{"compound": "a-InGaZnO4", "system": "O atom (bonded to 2 Ga and 1 Zn; 3.14 Å from the defect) at an O vacancy holding one H (charge +1; as H on metal; the missing O was bonded to 1 Ga and 2 Zn; nearest metals Zn at 1.8 Å, Zn at 2.6 Å, Ga at 3.5 Å, Zn at 3.6 Å and Zn at 3.6 Å)", "method": "r2SCAN", "remark": "not checked against measurements; a learned potential made the glass; includes a lasting rearrangement of the glass; without the cell's charged background, about 0.2 eV higher per unit of positive charge; with the core hole its sign may differ", "initial-state contribution to the O 1s binding energy shift from the average over O atoms in the defect-free film [eV]": -0.04, "initial-state O 1s core-level shift (CLS) from the same atom's binding energy in the pristine structure [eV]": -0.12}